{"formula": "O-vacancy defect near the interface between Si₄O₅N₂ and Si(001)", "case": "0.3 Å into the amorphous Si4O5N2 from interface 1, total charge +1, reaction: Si-H-Si → Si-Si + H on a nearby anion", "xc": "DFT-r2SCAN", "remark": "one path at one site in one model; an end point may not be fully relaxed; more than one step, with one saddle converged; the products have a lower arrangement; not checked against measurements", "activation energy for the reverse reaction, E_a,r [eV]": 0.40}
{"formula": "a Si dangling bond (backed by three Si) near the interface of HfO2 on Si(001)", "case": "0.7 Å into the Si from interface 2, the lower (001) face of Si against HfO2, total charge 0, reaction: Si• + HCl → Si-Cl + H", "xc": "DFT-HSE06", "remark": "one path at one site in one model; the bonds that change differ from those named; the released atom ends up bonded, not free; an end point may not be fully relaxed; the products have a lower arrangement; not checked against measurements", "activation energy for the reverse reaction, E_a,r [eV]": 1.14, "reaction energy [eV]": -1.00}
{"formula": "V_O near the a-HfO₂/a-In₂O₃ interface", "case": "0.3 Å into the amorphous In2O3 from interface 2, total charge +1, reaction: H in the O vacancy → the vacancy + H on a nearby anion", "xc": "DFT-HSE06", "remark": "one path at one site in one model; the products have a lower arrangement; not checked against measurements", "activation energy for the reverse reaction, E_a,r [eV]": 0.79, "reaction energy [eV]": 0.63}
{"formula": "clean (101̄0) facet of wurtzite-structure ZnO", "case": "ligand transfer O* + Hhfac → O-H* + hfac*, which hands hfac to a top Zn atom (originally bonded to 3 O), 1.34 nm² cell", "xc": "rev-vdW-DF2//r²SCAN+rVV10", "remark": "not checked against measurements; a higher saddle may lie on the way; a lower path may exist; the saddle covers only a later part of the step; the saddle covers only part of the step; the saddle may be that of another motion", "backward reaction barrier [eV]": 0.21}
{"formula": "Si dangling bond (two O neighbors and one Si neighbor) near the interface between SiO₂ and Si₀.₇₅Ge₀.₂₅(110) pseudomorphically strained to Si", "case": "1.4 Å into the amorphous SiO2 from interface 1, total charge 0, reaction: Si• + NH3 → Si-NH2 + H", "xc": "HISS", "remark": "one path at one site in one model; the released atom ends up bonded, not free; an end point may not be fully relaxed; more than one step, with one saddle converged; the path dips below its end; not checked against measurements", "activation energy for the reverse reaction, E_a,r [eV]": 0.61}
{"formula": "Si(001)-2x1:H containing one P atom in the subsurface position right below the reaction site", "case": "reaction GeH4(g) + H* → GeH3* + H2(g) (exchange with a surface group; the molecule's Ge atom gives one of its own H atoms to the leaving group, and takes the surface's) at a surface Si atom, 2.36 nm² cell", "xc": "RPBE//r²SCAN+rVV10", "remark": "not checked against measurements; other bonds change too; the product isn't quite the equation's; the saddle covers only part of the step", "activation energy of the reverse reaction starting from the adsorbed products [eV]": 0.99}
{"formula": "single-silanol-terminated (101) surface of α-cristobalite SiO₂ with a hydroxyl density of 4.9 nm⁻²", "case": "etch step (*O)3Si(SH) + HCl(g) → (*O)3SiCl + H2S(g) (HCl replacing SH), 1.63 nm² cell", "xc": "HSE06-D3(BJ)//r²SCAN+rVV10", "remark": "r2SCAN+rVV10 missed its lab check on barriers; a higher saddle may lie on the way; a lower path may exist; the saddle covers only a later part of the step; the saddle covers only part of the step", "reverse barrier height measured from the adsorbed product state [eV]": 1.60}
{"formula": "regular O atom near the interface of amorphous Al2O3 on β-Ga2O3(-201)", "case": "3.4 Å into the amorphous Al2O3 from interface 2, total charge +1, reaction: O-H → H on another O, sought towards the channel's middle", "xc": "HISS", "remark": "one path at one site in one model; the products have a lower arrangement; not checked against measurements", "activation energy for the reverse reaction, E_a,r [eV]": 0.47, "reaction energy [eV]": 0.21}
{"formula": "a Si dangling bond (backed by three O) near the interface of SiO2 on the polar faces of 4H-SiC", "case": "4.6 Å into the amorphous SiO2 from interface 1, the Si face, (0001), of 4H-SiC against SiO2, total charge 0, reaction: Si-Cl + H2O → Si-OH + HCl", "xc": "RPBE", "remark": "one path at one site in one model; an end point may not be fully relaxed; a higher saddle may be missing; the path dips below its end; the products have a lower arrangement; not checked against measurements", "activation energy for the reverse reaction, E_a,r [eV]": 1.00}
{"formula": "Si dangling bond with two Si and one O back bonds near the interface of Si(001) with a HfO₂/SiO₂ stack", "case": "0.5 Å into the Si from interface 4, the lower (001) face of Si against SiO2, total charge 0, reaction: Si• + H2O → Si-OH + H", "xc": "HISS", "remark": "one path at one site in one model; the released atom ends up bonded, not free; not checked against measurements", "activation energy for the reverse reaction, E_a,r [eV]": 1.79}
{"formula": "(2×1)-reconstructed Si(100) carrying one Cl on every dimer atom", "case": "etch step (*Si)GeCl3 + Cl(g) → *Si• + GeCl4(g) (Cl• breaking the last Ge-Si back bond, from the Ge side; once the site has reacted with 2 Cl2; Ge in place of the reacting Si atom), 1.18 nm² cell", "xc": "r²SCAN+rVV10", "remark": "this method missed its lab check on barriers; a lower path may exist; includes the strain of a crowded layer; its electronic state is in doubt; semilocal DFT tends to lower or remove radicals' barriers", "E_a,rev (from the adsorbed products) [eV]": 4.11}
{"formula": "V_O near the a-HfO₂/a-InGaZnO₄ interface", "case": "0.1 Å into the amorphous InGaZnO4 from interface 2, total charge +2, reaction: H in the O vacancy + H on a nearby anion → the vacancy + H2", "xc": "DFT-r2SCAN", "remark": "one path at one site in one model; not checked against measurements", "activation energy for the reverse reaction, E_a,r [eV]": 0.14}
{"formula": "β-Si₃N₄(0001) substrate with reactive-site densities of 6.0 NH₂/nm² and 6.0 NH/nm²", "case": "reaction N-H* + MoF6 → N-MoF5* + HF (first ligand exchange), 1.50 nm² cell", "xc": "RPBE//r²SCAN+rVV10", "remark": "r2SCAN+rVV10 missed its lab check on barriers; a lower path may exist; other bonds change too", "activation energy of the reverse reaction starting from the adsorbed products [eV]": 1.02}
{"formula": "V_O near the a-HfO₂/a-InGaZn₄O₇ interface", "case": "2.7 Å into the amorphous InGaZn4O7 from interface 1, total charge +1, reaction: H in the O vacancy → the vacancy + H on a nearby anion", "xc": "HISS", "remark": "one path at one site in one model; not checked against measurements", "activation energy for the reverse reaction, E_a,r [eV]": 1.14}
{"formula": "otherwise H-covered Ge(001)-2×1", "case": "reaction SiH3* + H* → SiH2* + H2(g) (elimination from an adsorbed fragment; the group's H leaves with the other site's H) at the two atoms of one dimer (Ge-SiH3 and Ge-H), 2.56 nm² cell", "xc": "r²SCAN+rVV10", "remark": "not checked against measurements; a spin crossing wasn't calculated; the path's product lies well above the lowest", "activation energy of the reverse reaction starting from the adsorbed products [eV]": 0.11}
{"formula": "YF3(010)", "case": "ligand transfer F* + SiCl2(CH3)2 → Cl* + SiFCl(CH3)2, which hands Cl to a top Y atom (originally bonded to 8 F), 1.66 nm² cell", "xc": "HSE06-D3(BJ)//r²SCAN+rVV10", "remark": "r2SCAN+rVV10 missed its lab check on barriers; a higher saddle may lie on the way; the saddle covers only a later part of the step; the saddle covers only part of the step", "E_a,rev (from the adsorbed products) [eV]": 0.99}